Calculated properties

According to r2SCAN+U, LiMnTiO4 (space group P4322) has a calculated minimum vertical gap between the valence and conduction bands of 1.80 eV.